Simulation summary

## single Cu adatom on Cu(111) with 25% of the surface-layer atoms replaced by Au
r²SCAN+rVV10 results
remark: the added element's arrangement is assumed
closest Cu separation at the energetically most favourable adsorption site: 2.36 Å
vertical distance above the outermost atom of the clean surface, at the minimum-energy site: 1.57 Å
atoms-in-molecules (AIM) charge at the lowest-energy site: 0.12 e
abs(μ_spin) on the adatom (Hirshfeld, lowest site): 0.00 μ_B